Simulation summary

With r2SCAN, we obtain for Si at the Σ5 (210)[001] symmetric tilt grain boundary in bcc Mo (one solute atom per 0.89 nm²) (remark: not checked against measurements) a surface segregation energy from a substitutional site in bulk Mo, solute at its most stable site on either fracture surface (negative if bound) of -1.77 eV.
With HSE06, we obtain for interstitial H near the SiO₂/Si₀.₇₅Ge₀.₂₅(001) interface, with Si₀.₇₅Ge₀.₂₅ strained to match Si (8.3 Å deep in Si₀.₇₅Ge₀.₂₅ (interface 1), coordination 1 Ge + 1 Si in charge state +1, 1 Si in charge state -1) (remark: one site in one model; a metastable level; this method missed its lab check; includes rebonding) a vertical transition level relative to the valence band maximum of Si₀.₇₅Ge₀.₂₅, q = -1 → 0 of -0.02 eV, an ionic relaxation energy in charge state 0 after a vertical transition from charge state -1 of 0.27 eV and an offset ΔQ of the potential energy minima in the configuration coordinate diagram, 0/-1 of 7.0 amu^½ Å.